DFT-r2SCAN run on TiHfSr₂O₆ (space group No. 87), +4.5% shear strain between [001] and [110] finished: energy relative to the unstrained structure = 7.278 meV per atom, shear stress component = 4.393 GPa
HSE12 run on Mo₁₅Ta (space group No. 221), +1.5% biaxial strain in the (001) plane (remark: doubtful) finished: energy relative to the unstrained structure = 12.35 meV per atom
MACE-MPA-0 (machine-learned potential) run on Cd₂Ca₆N (space group No. 225), +1% biaxial strain in the (111) plane, other dimensions held finished: energy relative to the unstrained structure = 1.199 meV per atom, half-trace of the in-plane stress tensor (compression negative) = 0.655 GPa
EAM (force field) run on AuNi₆Pt (space group No. 123), -1.5% biaxial strain in the (001) plane finished: energy relative to the unstrained structure = 3.152 meV per atom, half-trace of the in-plane stress tensor (compression negative) = -2.938 GPa
DFT-r2SCAN run on Mn₃P (space group No. 82), -1.6% uniaxial strain along [001] (remark: doubtful) finished: energy relative to the unstrained structure = 2.305 meV per atom, uniaxial stress (tension positive) = -3.616 GPa
DFT-PBEsol run on α-V₂Mg₂O₇, -2% uniaxial strain along [010] finished: energy relative to the unstrained structure = 1.983 meV per atom, uniaxial stress (tension positive) = -2.696 GPa
DFT-PBEsol run on Hf2TiPd4P4 (space group Pm), -2.25% uniaxial strain along [001] finished: energy relative to the unstrained structure = 6.125 meV per atom, uniaxial stress (tension positive) = -5.543 GPa
DFT-r2SCAN run on CrAu3 (space group Pm-3m), -2% biaxial strain in the (001) plane (remark: doubtful) finished: energy relative to the unstrained structure = 4.913 meV per atom